Calculated properties

| crystal | system | method | remark | result |
|---|---|---|---|---|
| dissociation of adsorbed Ti(CH₂) into adsorbed Ti and adsorbed CH₂ on the mixed N/Ti-terminated TiN(100) surface | - | RPBE//rev-vdW-DF2 | this method puts whole depositions too far uphill | energy of reaction with all species adsorbed separately 1.86 eV |
| the reaction CHNH* → CNH* + H* on Cu(111) | - | r²SCAN+rVV10//rev-vdW-DF2 | not checked against measurements | energy of reaction with all species adsorbed separately 0.12 eV |
| *SiH₄ → *SiH₃ + *H on t-MoSi₂(112) (tetragonal phase, Si-terminated) | - | rev-vdW-DF2 | not checked against measurements | energy of reaction with all species adsorbed separately -1.08 eV |
| Si(110)-H surface | reaction GaCl3(g) + H* → GaCl2* + HCl(g) (exchange with a surface group; the two bonds swap partners) at a surface Si atom, cell cross-section 1.25 nm² parallel to the surface | ωB97M-V//r²SCAN+rVV10 | not checked against measurements; other bonds change too | reaction energy ΔE, separated reactants → separated products 0.26 eV; reaction energy excluding product desorption (separated reactants to adsorbed products) 0.02 eV; desorption energy of the gas-phase product 0.24 eV |
| F-doped silicon oxide (SiOF) with 7 at.% F (amorphous Si₃₆F₈O₆₈ model) | reaction Si-O + HF → Si-F + H-O of one molecule with one Si-O bond, average of 3 typical bonds | PBE0-D3(BJ) on r²SCAN+rVV10 geometries | the same calculation in r2SCAN+rVV10 missed its lab check on reaction energies; the glass is a bond-switching model | energy change on reaction, starting from the free gas and the gas-free glass (negative when favoured) 0.06 eV |
| clean ruthenium (0001) surface | reaction PhPO3H2 → C6H6O3P* + H* (by O-H scission; PhPO3H2 = phenylphosphonic acid), cell footprint 1.01 nm² | RPBE//r²SCAN+rVV10 | not checked against measurements | ΔE_r for forming the adsorbed products from the non-interacting reactants -1.67 eV |
| hydrogenated silicon nitride glass (SiN:H, H atomic fraction 20%) represented by Si₄₄N₆₂H₂₆ | reaction Si-N + CH3OH → Si-OCH3 + H-N of one molecule with one Si-N bond, bond selected as typical, Si–N distance 1.76 Å, first shell of 4 N for the attacked Si and 3 Si for the leaving N, Si–N–Si angles involving the bond 120°, 122° | r²SCAN+rVV10 | this method missed its lab check on reaction energies; the glass is a bond-switching model; the attacked bond doesn't fully break; includes a lasting rearrangement of the glass | energy change on reaction, starting from the free gas and the gas-free glass (negative when favoured) 2.31 eV |
| CO* dissociation to C* and O* on Al₃Ta(110) terminated by Al | - | rev-vdW-DF2 | not checked against measurements | energy of reaction with all species adsorbed separately -0.78 eV |
| H elimination from adsorbed cyclo[CH₂CH₂CH₂CHCH] to adsorbed cyclo[CH₂CH₂CHCHCH] plus adsorbed H on the Si-terminated Mo₅Si₃(110) surface | - | r²SCAN+rVV10//rev-vdW-DF2 | not checked against measurements | energy of reaction with all species adsorbed separately 0.36 eV |
| the reaction RhH(PF3)2* + H* → Rh(PF3)2* + H2* on Al/Rh-terminated RhAl(110) | - | RPBE//rev-vdW-DF2 | this method puts whole depositions too far uphill | energy of reaction with all species adsorbed separately 0.21 eV |
| surface-fluorinated bixbyite In₂O₃(111) (F coverage: 3.4 atoms/nm²) | ligand transfer F* + Sn(acac)2 → acac* + SnF(acac), which hands acac to a top In atom (originally bonded to 3 O and 3 F), simulation cell with a 1.78 nm² cross-section parallel to the surface | RPBE//r²SCAN+rVV10 | not checked against measurements; the product has a lower form | overall reaction energy, separated reactants to separated products 0.59 eV; desorption energy of the volatile product -0.32 eV |
| hydroxylated m-ZrO₂(1̄11) with 4.5 bridging OH/nm² | reaction Hf(NMe2)4 → Hf(NMe2)3* + NMe2* (Hf(NMe2)4 = tetrakis(dimethylamido)hafnium), cell footprint 1.33 nm² | HSE06-D3(BJ)//r²SCAN+rVV10 | not checked against measurements | ΔE_r for forming the adsorbed products from the non-interacting reactants -2.82 eV |
| elementary step IrF₆* + Si* → IrF₅* + SiF* on Ir(111) | - | RPBE//rev-vdW-DF2 | this method puts whole depositions too far uphill | energy of reaction with all species adsorbed separately -2.36 eV |
| a-GeSe₂ | reaction Se-Se + HF → Se-F + H-Se of one molecule with one Se-Se bond, at one 2.36 Å bond picked as typical, with the attacked Se bonded to 1 Se and 1 Ge, and the leaving Se to 1 Ge and 1 Se at an angle of 98° to the bond | r²SCAN+rVV10 | this method missed its lab check on reaction energies; a learned potential made the glass; the attacked bond doesn't fully break | energy change on reaction, starting from the free gas and the gas-free glass (negative when favoured) 1.08 eV |
| Al(CH₃CH(CH₂)CH₃)3* + ScI₃* → Al(CH₃CH(CH₂)CH₃)3I* + ScI₂* on the Al/Sc-terminated Al₃Sc(111) surface | - | rev-vdW-DF2 | this method puts whole depositions too far uphill; an adsorbate has partly split | energy of reaction with all species adsorbed separately 1.04 eV |
| dissociation of adsorbed AlH₂(CH₃CH(CH₃)O) into adsorbed AlH₂ and adsorbed CH₃CH(CH₃)O on Al-terminated Al₃Ti(110) | - | rev-vdW-DF2 | this method puts whole depositions too far uphill | energy of reaction with all species adsorbed separately 0.41 eV |